| Formula | Space group | Case | Method | Remark | Result |
|---|---|---|---|---|---|
| Co4Al3Si | R3 | +3.6% shear strain between [1-100] and [0001] | r2SCAN+rVV10 | - | density of states N(E) averaged over approximately EF ± 0.2 eV 0.746 states/eV per atom; energy difference ΔE with respect to the unstrained lattice 5.009 meV/atom; shear stress σs 3.868 GPa |
| InAu2Sb | #123 | +0.5% uniaxial strain along [100] | PBEsol | - | density of states N(E) averaged over approximately EF ± 0.2 eV 0.395 states/eV per atom; average electron speed at the Fermi level 10.63 10⁵ m/s |
| Ti3NiS6 | R-3 | +0.8% biaxial strain in the (0001) plane | r2SCAN | - | density of states N(E) averaged over approximately EF ± 0.2 eV 0.346 states/eV per atom; energy difference ΔE with respect to the unstrained lattice 1.061 meV/atom; mean in-plane stress (negative in compression) 1.480 GPa |
| TiNbSb | P4/nmm | - | HSE06 | - | density of states N(E) averaged over approximately EF ± 0.2 eV 0.347 states/eV per atom; VRH shear modulus G 90.42 GPa; modulus of elasticity (Hill average) 226.8 GPa; relative total energy (I4mm phase taken as zero) 20.32 meV/atom; Poisson's ratio (Voigt–Reuss–Hill average) 0.254; polycrystalline longitudinal elastic wave velocity vl 5.881 km s⁻¹ |
| HfPdGa | #189 | - | r2SCAN+SOC | doubtful | density of states N(E) averaged over approximately EF ± 0.2 eV 0.302 states/eV per atom |
| La3Au2Pb4 | #12 | - | HSE06 | - | density of states N(E) averaged over approximately EF ± 0.2 eV 0.395 states/eV per atom |
| CaMg2Ir | #63 | - | LDA | - | density of states N(E) averaged over approximately EF ± 0.2 eV 0.411 states/eV per atom |
| MoZn | #139 | +2% biaxial strain in the (100) plane | HSE06 | - | density of states N(E) averaged over approximately EF ± 0.2 eV 0.257 states/eV per atom; energy difference ΔE with respect to the unstrained lattice 11.12 meV/atom; mean in-plane stress (negative in compression) 5.772 GPa |
| Pt2Ni2CuRu3 | #107 | - | LDA | - | density of states N(E) averaged over approximately EF ± 0.2 eV 1.488 states/eV per atom |
| MgTaCoAu | #99 | on the lattice of MgTaPtAu | LDA | - | density of states N(E) averaged over approximately EF ± 0.2 eV 0.778 states/eV per atom; average electron speed at the Fermi level 3.175 10⁵ m/s |
| ScRhSnAl4 | #123 | +1% biaxial strain in the (100) plane | HISS | - | density of states N(E) averaged over approximately EF ± 0.2 eV 0.239 states/eV per atom; energy difference ΔE with respect to the unstrained lattice 2.447 meV/atom; mean in-plane stress (negative in compression) 2.260 GPa |
| AuSbTe2 | #65 | - | PBEsol | - | density of states N(E) averaged over approximately EF ± 0.2 eV 0.472 states/eV per atom; VRH shear modulus G 23.62 GPa; modulus of elasticity (Hill average) 64.08 GPa; Poisson's ratio (Voigt–Reuss–Hill average) 0.356; polycrystalline longitudinal elastic wave velocity vl 3.406 km s⁻¹; shear sound speed (polycrystalline) 1.609 km s⁻¹ |
| ordered Ta0.5Nb0.5W2Mo | #115 | - | OFR2 | - | density of states N(E) averaged over approximately EF ± 0.2 eV 0.413 states/eV per atom |
| Ni3P2 | P-4m2 | +1% uniaxial strain along [100] | TM | - | density of states N(E) averaged over approximately EF ± 0.2 eV 0.758 states/eV per atom |
| BaVH6 | #148 | - | GAM | doubtful | density of states N(E) averaged over approximately EF ± 0.2 eV 0.838 states/eV per atom; spin polarization near EF 95.37 %; largest local spin magnetic moment μ_spin 1.108 μB |
| PtCo2Ni2Al5 | R3m | - | LDA | - | density of states N(E) averaged over approximately EF ± 0.2 eV 0.672 states/eV per atom |